Simulation summary

At the a mean-field microkinetic model on r2SCAN+rVV10//rev-vdW-DF2 (worse than guessing on published processes) level, Rh-on-Rh(111) thermal ALD with (C2H5C5H4)Rh(CO)2 dosed before HCOOH in each cycle (doses: 10 Pa for 2 s then 100 Pa for 10 s, with 5 s purges) (remark: this model missed its lab check; the model has no sink for the precursor's carbon, so any that stays limits growth; the slab's lower magnetic state isn't used; no growth of Rh, with solid C favoured; that may be false, as this functional puts deposition too far uphill) shows a net growth per cycle (GPC) of Rh at 200 °C of 0.00 atoms/nm², a net growth per cycle (GPC) of Rh at 300 °C of 0.00 atoms/nm² and a net growth per cycle (GPC) of Rh at 400 °C of 0.00 atoms/nm².